Computed values

[Boltzmann equation in r2SCAN+U+rVV10] chervetite (Pb₂V₂O₇), temperature: 300: mean relative phonon linewidth at room temperature (BTE, r2SCAN+U) = 5.81 %, wave-like tunneling fraction of the lattice thermal conductivity at room temperature from the Boltzmann transport equation with r2SCAN+U = 48.92 %